Calculated properties

## cubic CaLi2 in Fd-3m, neutral missing lithium atom, 24-atom simulation cell, Li-rich chemical potentials
LDA results
remark: doubtful: it includes the strain energy of another functional's geometry
formation energy: 0.7 eV

## rhombohedral AlFeLa2O6 in R-3, neutral missing aluminum atom, relative to the pure elements, supercell of 40 atoms
r2SCAN+rVV10 results
remark: not the ground state
formation energy: 8.0 eV

## monoclinic SnSi5Ge6 in Pm, neutral missing germanium atom (site 5 of 6), relative to the pure elements, supercell of 24 atoms
PBE results
formation energy: 3.2 eV

## trigonal Bi2Mg2Sr in P-3m1, neutral antisite magnesium on the strontium sublattice, relative to the pure elements, supercell of 30 atoms
MACE-MPA-0+D3(BJ) (machine-learned potential) results
formation energy: 2.2 eV

## tetragonal Zr2GeSiO8 in I-4, neutral missing zirconium atom (site 1 of 2), relative to the pure elements, supercell of 24 atoms
WC results
remark: doubtful: it includes the strain energy of another functional's geometry
formation energy: 17.1 eV

## trigonal In2Ti4CN in P-3m1, neutral missing indium atom, relative to the pure elements, supercell of 32 atoms
PET-OMat-S (machine-learned potential) results
formation energy: 1.9 eV

## monoclinic ordered Sn0.375Si0.125Ge0.5 in Cm, neutral missing tin atom (site 2 of 3), relative to the pure elements, supercell of 32 atoms
PET-OMat-S (machine-learned potential) results
formation energy: 1.9 eV

## cubic Ta3HfC4 in Pm-3m, neutral missing tantalum atom, relative to the pure elements, supercell of 32 atoms
LAK results
remark: doubtful: it includes the strain energy of another functional's geometry
formation energy: 3.9 eV